Calculated properties

low-density amorphous structure of InGaZnO<sub>4</sub> at 5.24 grams per cubic centimetre, Ga atom (bonded to 4 O; 3.74 Å from the defect) at an O vacancy holding two H (charge 0; as two H on metals; the missing O was bonded to 2 Ga and 1 Zn; nearest metals Ga at 1.9 Å, Zn at 2.1 Å, Ga at 2.2 Å, In at 3.4 Å and Ga at 3.7 Å)
functional: r2SCAN meta-GGA
remark: not checked against measurements; a learned potential made the glass; with the core hole its sign may differ
initial-state Ga 1s core-level binding energy shift relative to the Ga average in the defect-free film: 0.25 eV
initial-state ΔBE(Ga 1s) vs. the same atom without the defect: -0.01 eV

elementary step CH<sub>3</sub>CHCH* → CH<sub>2</sub>CHCH* + H* on the Si-terminated (011) surface of MnP-type RhSi (axes b < a < c)
functional: harmonic transition-state theory on rev-vdW-DF2
remark: this method missed its lab check on barriers
log10(k<sub>1</sub>/s⁻¹), forward step, T = 200 °C: 3.4
log10(k<sub>1</sub>/s⁻¹), forward step, T = 300 °C: 4.9
log10(k<sub>1</sub>/s⁻¹), forward step, T = 400 °C: 5.9
300 °C reverse rate constant per site at unit coverages, log10(k/s⁻¹): 4.8

α-cristobalite SiO2(101) with 4.9 Si-H per nm², MoCl5 adsorbed, 1.63 nm² cell, gas at 10 Pa
functional: transition-state theory on HSE06-D3(BJ)//r²SCAN+rVV10
remark: not checked against measurements
log10 of the equilibrium site occupancy (fraction of sites) by the intact molecule at 250 °C, neglecting reactions: -7.5

aqueous C2H10N2²⁺, singlet, protonated at amine N ×2; ligand, in any protonation state: ethylenediamine
functional: B3LYP-D4/C-PCM with no outer waters
r(N–H) for the most positive H: 1.030 Å
zero-point vibrational energy: 367.7 kJ/mol

CH<sub>3</sub>C(C)CC(CH)CH<sub>2</sub>/Ru(10-15) adsorption system
functional: optB88-vdW//rev-vdW-DF2
remark: the same calculation in rev-vdW-DF2 missed its lab check
E<sub>form</sub> using CH<sub>4</sub> gas and H<sub>2</sub> gas as references: 6.02 eV

the reaction TiCpCl3* → TiCl3* + (Cp)* on Si-terminated C54-TiSi2(111)
functional: harmonic transition-state theory on RPBE//rev-vdW-DF2
remark: DFT didn't follow the whole path; the reactant is unbound in this method, so this means little
log10(k<sub>1</sub>/s⁻¹), forward step, T = 200 °C: -6.0
log10(k<sub>1</sub>/s⁻¹), forward step, T = 300 °C: -2.9
log10(k<sub>1</sub>/s⁻¹), forward step, T = 400 °C: -0.7

gas-phase ion-pair formation e⁻ + InMe2(AsH3) → InMe2⁻ + AsH3⁺ + e⁻
functional: ωB97M-V//ωB97X-D3(BJ)
remark: not checked against measurements
thermochemical threshold at 0 K: 8.64 eV

the gas-phase dissociative electron attachment e⁻ + Si(OMe)3(OEt) → Si(OMe)3 + OEt⁻
functional: ωB97M-V//ωB97X-D3(BJ)
remark: not checked against measurements
thermochemical threshold at 0 K: 3.80 eV

diamond cubic Si (Fd-3m), V<sub>Si</sub>–Al<sub>Si</sub> complex, charge 0, spin 1/2, about C2h symmetry, nucleus: Si with 4 Si at 2.34 to 2.36 Å, 2.36 Å from the atom with the most spin, mean of 4 alike
functional: r²SCAN on HSE06 geometries
remark: sensitive to the k-mesh
spin density integrated over the atom's Voronoi cell: 0.017 electrons

the gas-phase dissociation BBr3(CO)⁻ → BBr2(CO) + Br⁻
functional: ωB97M-V//ωB97X-D3(BJ)
remark: not checked against measurements
dissociation energy (T = 0 K): 1.28 eV

adsorbate-free Ir (111) facet, surface Ir atom (bonded to 9 Ir, and to N of the adsorbate; 0.1 Å above the adsorbate-free surface's top heavy atom; one of 2 alike) beside the adsorbed product of the step N2H4 → NH2* + NH2* (N2H4 dissociates at its N-N bond), θ = 0.98 nm⁻²
functional: r²SCAN+rVV10
remark: the product may have lower forms
shortest Ir–Ir bond length: 2.70 Å
upper end of the Ir–Ir bond-length range: 2.77 Å
r(Ir_surf–N_ads): 2.06 Å

organosilica glass (SiCOH) with Si:CH3 = 3:1 (model composition Si<sub>30</sub>C<sub>10</sub>O<sub>55</sub>H<sub>30</sub>), reaction Si-O + H2 → Si-H + H-O of one molecule with one Si-O bond, for one 1.62 Å Si–O bond chosen for its low-energy transition state, attacked Si coordinated by 4 O, leaving O by 2 Si, Si–O–Si angle 122°
functional: PBE0-D3(BJ) on r²SCAN+rVV10 geometries
remark: the same calculation in r2SCAN+rVV10 missed its lab check on reaction energies; the glass is a bond-switching model
ΔE<sub>r</sub> with respect to the isolated gas molecule and the empty glass host (exothermic if < 0): 0.79 eV

gas-phase ion-pair formation e⁻ + InMe2I → InMe2⁺ + I⁻ + e⁻
functional: CCSD(T)//ωB97X-D3(BJ)
remark: not checked against measurements
thermochemical threshold at 0 K: 6.07 eV

SiClF3 adsorbed on Ni/Si-terminated NiSi(010) (axes b < a < c)
functional: r²SCAN+rVV10//rev-vdW-DF2
remark: the same calculation in rev-vdW-DF2 missed its lab check on binding energies
Gibbs adsorption energy within the harmonic approximation at 200 °C and 10 Pa: 0.83 eV
Gibbs adsorption energy within the harmonic approximation at 300 °C and 10 Pa: 1.06 eV
Gibbs adsorption energy within the harmonic approximation at 400 °C and 10 Pa: 1.28 eV

gas-phase reaction ZrBr4 + HF → ZrFBr3 + HBr
functional: transition-state theory on r²SCAN-D4//PBE0-D3(BJ)
remark: not checked against measurements; the barrier from the reactants' complex may be much higher
log10 of the pseudo-first-order rate constant in s⁻¹ at 100 Pa of co-reactant and 200 °C: 4.4
log10 of the pseudo-first-order rate constant in s⁻¹ at 100 Pa of co-reactant and 300 °C: 4.2
log10 of the pseudo-first-order rate constant in s⁻¹ at 100 Pa of co-reactant and 400 °C: 4.2

gas-phase dissociative electron attachment e⁻ + BMe2(NMe2) → BMe(NMe2)⁻ + CH3
functional: B2GP-PLYP-D3(BJ)//ωB97X-D3(BJ)
remark: not checked against measurements
thermochemical threshold at 0 K: 4.43 eV

amorphous HfO<sub>2</sub> network, reaction Hf-O + H2O → Hf-OH + H-O of one molecule with one Hf-O bond, at one 1.92 Å bond picked for a low transition state and for a low product, with the attacked Hf bonded to 7 O, and the leaving O to 2 Hf at an angle of 113° to the bond, at the transition state
functional: r²SCAN+rVV10
remark: a learned potential made the glass; other bonds change too; the attacked bond doesn't fully break
Bader effective charge of the Hf being attacked: 2.63 e
Bader charge of the leaving oxygen: -1.29 e
Bader charge of the molecule-derived O: -1.32 e
Bader charge q(H) of the transferred atom: 0.64 e

GaAl7N8 (Cm), Hf on Al's site, an ordered alloy, on the 4b site with 4 N neighbours at a mean 1.89 Å
functional: r2SCAN meta-GGA
number of unpaired electrons in the +1 charge state: 0.0
number of unpaired electrons in the 0 charge state: 1

wurtzite GaN (P6<sub>3</sub>mc), Mg<sub>Ga</sub> defect, ground-state structure at each charge state q
functional: DD-r²SCAN
remark: not checked against measurements
relaxation volume of the defect with charge -1, electron chemical potential at the VBM: 3.1 Å^3
ΔV<sub>rel</sub> (q = -1, E<sub>F</sub> = E<sub>C</sub>): -3.0 Å^3
dΔE_f/dε for (001) in-plane biaxial strain (positive in tension), q = -1, ε<sub>F</sub> = 0 at the VBM: -45 meV/%
dE^f/dε under [100] uniaxial tension, charge state -1, E<sub>F</sub> = E<sub>V</sub>: -15 meV/%

the gas-phase reaction Si(OCH3)3(CH2CH2CH3) + cyclo[CH2SiH2CH2SiH2] → Si(OCH3)2(CH2CH2CH3)(CH2SiH2CH2SiH2OCH3), second reactant: a molecular model of a carbosilane ring of two Si; surface modeled: a low-k organosilicate
functional: ωB97M-V//ωB97X-D3(BJ)
remark: not checked against measurements
Δ<sub>r</sub>H(298 K): -87.2 kJ/mol
Δ<sub>r</sub>G(100 °C, 1 bar): -23.5 kJ/mol
Δ<sub>r</sub>G(200 °C, 1 bar): -5.3 kJ/mol
Δ<sub>r</sub>G(300 °C, 1 bar): 13.0 kJ/mol
Δ<sub>r</sub>G(400 °C, 1 bar): 31.4 kJ/mol

wurtzite AlN (P6<sub>3</sub>mc), Li<sub>Al</sub>–C<sub>N</sub> complex, ground-state structure at each charge state q
functional: r2SCAN meta-GGA
remark: not checked against measurements
P<sub>min</sub> (q = -2, E<sub>F</sub> at VBM), lowest principal value of the elastic dipole tensor P<sub>ij</sub> (P > 0 for expansion): -6.9 eV
intermediate principal value of the force dipole tensor (elastic dipole, positive for dilation of the crystal) in the -2 charge state, E<sub>F</sub> at the valence band top: 19.9 eV
maximum eigenvalue of the elastic dipole tensor P<sub>ij</sub> for q = -2 and E<sub>F</sub> = E<sub>VBM</sub> (positive = expansive): 19.9 eV

an isolated pair of neutral Al and Ru atoms, lowest electronic state found, positive if the Ru end is positive
functional: scalar-relativistic r²SCAN
dipole moment at R = 0.5 Å: 1.78 D
dipole moment at R = 0.6 Å: 1.65 D
dipole moment at R = 0.7 Å: 2.17 D
dipole moment at R = 0.8 Å: 1.40 D
dipole moment at R = 0.9 Å: 0.55 D
dipole moment at R = 1 Å: 1.70 D

argon–selenium neutral-atom pair in isolation, unrestricted formalism, lowest electronic state obtained
functional: scalar-relativistic r²SCAN
net number of unpaired spins at a separation of 1.8 Å: 0.00
net number of unpaired spins at a separation of 2 Å: 0.00
net number of unpaired spins at a separation of 2.2 Å: 0.00
net number of unpaired spins at a separation of 2.4 Å: 2
net number of unpaired spins at a separation of 2.6 Å: 2
net number of unpaired spins at a separation of 2.8 Å: 2

ZnO (P63mc), Cu on Zn's site at the I2 stacking fault on (0001), charge -1
functional: r2SCAN meta-GGA
remark: not checked against measurements; the charge may not stay on the guest
dopant segregation energy at the site closest to the fault plane, taken from the side of the polar fault with the lower dopant energy, negative values meaning segregation is favored: 0.048 eV
dopant segregation energy at the most favorable site near the fault, taken from the side of the polar fault with the lower dopant energy, negative values meaning segregation is favored: 0.026 eV

amorphous In-Ga-Zn oxide (In:Ga:Zn = 4:1:1), Ga atom (bonded to 4 O; 3.73 Å from the defect) at interstitial H (charge +1; as a hydroxyl; nearest metals Zn at 2.2 Å, Zn at 2.3 Å, In at 2.7 Å, In at 2.7 Å and In at 2.8 Å)
functional: HSE06 on r²SCAN geometries
remark: such values missed their lab check; a learned potential made the glass; includes a lasting rearrangement of the glass
C_Q (e²qQ/h) of ⁷¹Ga: -16.1 MHz

η2-CuAl
functional: rev-vdW-DF2
minimum Al-Al distance: 2.874 Å
nearest Al–Cu separation: 2.394 Å
minimum Cu-Cu distance: 2.555 Å

a-InGaZnO (In:Ga:Zn = 5:1:3), O atom (bonded to 2 In and 1 Zn; 1.66 Å from the defect) at interstitial H (charge -1; as a hydroxyl; nearest metals Zn at 2.7 Å, In at 2.8 Å, In at 2.8 Å, In at 2.8 Å and Zn at 2.9 Å)
functional: r2SCAN meta-GGA
remark: such values missed their lab check; a learned potential made the glass; it may ionize in a larger cell; metals trap two of the electrons, and in HSE06 such forms are almost never as stable as charge +1; includes a lasting rearrangement of the glass
electric quadrupole coupling constant C_Q of the O-17 nucleus: -3.94 MHz
EFG tensor asymmetry: 0.72

the reaction Ni(tmeda)(CH3)Cl* + H* → Ni(tmeda)Cl* + CH4* on Al/Ni-terminated NiAl(110), tmeda: tetramethylethylenediamine
functional: harmonic transition-state theory on rev-vdW-DF2
remark: this method missed its lab check on barriers; a bond is so stretched that an adsorbate may be little more than its pieces; a lower minimum lies just before the saddle
lg(k<sub>f</sub>/s⁻¹) at 200 °C, site-normalised, unit coverages: 13.0
lg(k<sub>f</sub>/s⁻¹) at 300 °C, site-normalised, unit coverages: 13.1
lg(k<sub>f</sub>/s⁻¹) at 400 °C, site-normalised, unit coverages: 13.1

Al–Ti co-doped polar o-phase HfO<sub>2</sub> (Pca2_1) with Al on 12.5% and Ti on 6.25% of cation sites, compensated by vacancies on 3.12% of O sites, 0 GPa, one Hf<sub>26</sub>Al<sub>4</sub>Ti<sub>2</sub>O<sub>62</sub> quasirandom supercell, spatially uniform +P to −P switching, tetragonal pathway
functional: r²SCAN+rVV10
remark: this method missed its lab check; the polar phase is strongly distorted; includes an atom's hop to another site; the tetragonal structure is distorted; real films switch at far lower fields
intrinsic switching field from the maximum slope of the energy path, forward: 20.0 MV/cm
intrinsic coercive field from the maximum slope of the switching path, backward: 13.7 MV/cm

gas-phase dissociative electron attachment e⁻ + Ge(SiMe3)Cl3 → Ge(SiMe3)Cl2⁻ + Cl
functional: B2GP-PLYP-D3(BJ)//ωB97X-D3(BJ)
remark: not checked against measurements
thermochemical threshold at 0 K: 1.33 eV

hydrogen interstitial (H_i) in a-In-Ga-Zn-O with In:Ga:Zn = 5:1:6, site mean
functional: DD-PBE0
remark: a learned potential made the glass; not checked against measurements
(+1/-1) transition level below the conduction band minimum (only hydride configurations counted for charge -1): -0.74 eV

the gas-phase dissociative electron attachment e⁻ + YHCl2 → YHCl + Cl⁻
functional: PBE0-D3(BJ)//ωB97X-D3(BJ)
remark: not checked against measurements
thermochemical threshold at 0 K: 1.77 eV